Calculated properties

Task: estimate the WC result for TiGeSi (C2/c, no. 15) (+2% [001] uniaxial strain).
Answer: calculated bandgap energy 0.00 eV

Q: What does PBEsol0 give for ScBi2FeO6 (R3, no. 146) (under +6.75% shear between [11-20] and [0001]) (remark: not the ground state)?
A: The calculated bandgap energy is 4.20 eV.